First-principles data

Nb, +1.6% (110) biaxial strain, out-of-plane dimension fixed by PBEsol -> reflectance (589 nm) 54.12 %, optical extinction coefficient at a wavelength of 589 nm 3.186, refractive index at 193 nm 0.717, optical extinction coefficient at a wavelength of 193 nm 2.582; vs measured: unstrained Nb (Im-3m): refractive index 2.82 (at 633 nm)
PdCo<sub>3</sub>Ge<sub>4</sub> (space group C2/m) by HSE12s -> mean atomic volume 14 Å³/atom
AlCr<sub>5</sub>Si<sub>4</sub> (space group P4/mmm) by PET-OMat-S (machine-learned potential) -> C44 33.94 GPa, Hill-averaged Poisson ratio 0.378, longitudinal wave speed c<sub>L</sub> in a polycrystal 5.742 km s⁻¹, speed of sound (shear waves, polycrystal) 2.545 km s⁻¹, Debye temperature from elastic constants 368.9 K
InZnGeAs<sub>3</sub> (space group Cm), (001)-plane biaxial strain: -3% by r2SCAN -> electronic density of states near the Fermi level (within about 0.2 eV) 0.011 states/eV per atom, strain-induced change in total energy 16.86 meV atom⁻¹, mean biaxial stress (tension positive) -3.775 GPa
AlCuSeTe (space group R3m) by MN12-L -> electronic density of states near the Fermi level (within about 0.2 eV) 0.191 states/eV per atom, average Fermi velocity 3.297 10⁵ m/s
Sn<sub>3</sub>TeS<sub>3</sub>Se<sub>2</sub> (space group P3m1) by r2SCAN+rVV10 -> calculated bandgap energy 0.0 eV
Ni<sub>3</sub>Pt<sub>2</sub>B<sub>2</sub> (space group C2/m) by MACE-MPA-0 (machine-learned potential) -> bulk elastic modulus 226 GPa
AlZn<sub>2</sub>AgSc<sub>4</sub> (space group C2/m), C2/m ordered phase by PET-MAD-S 1.6 (machine-learned potential) -> mean atomic volume 19 Å³/atom